## RbRhO2 [R-3m, no. 166]
PBEsol+DMFT results
largest screened d-shell local moment in the paramagnetic phase: 0.006 Bohr magnetons
largest equal-time local magnetic moment of any d shell: 1.024 Bohr magnetons

## ordered Mo0.5W0.5Fe4 [Cmmm, no. 65]
PBEsol+DMFT results
largest screened d-shell local moment in the paramagnetic phase: 2.012 Bohr magnetons
largest equal-time local magnetic moment of any d shell: 2.476 Bohr magnetons